DFT results

Q: What does r²SCAN, with faces that a learned potential relaxed and DFT didn't give for Sr3Mn2O7 (space group I4/mmm) (face: (0 0 1))?
A: The 5 nm particle formation energy from slabs optimized with a machine learning potential rather than DFT is -2.600 eV/atom.

Q: What does DFT-r2SCAN give for Zr₃Co (space group Cmcm)?
A: The ρ is 6.93 g/cm³, the signed distance to the hull of all other phases (positive above) is 24 meV/atom, the cohesive energy Ec is 5.58 eV/atom and the DOS at EF is 0.99 per eV per atom.
Measurements on it find a density of 7.07 g/cm³ (PuBr3 (BRe3) type).

Task: estimate the r²SCAN+rVV10 result for a neutral Al vacancy in YAlC (space group Cmcm) (Al-rich).
Answer: formation enthalpy 3.27 eV

Task: estimate the DFT-r2SCAN result for the (10-2) surface of Na2Mg2O3 (space group P21/c).
Answer: VBM depth below vacuum 4.32 eV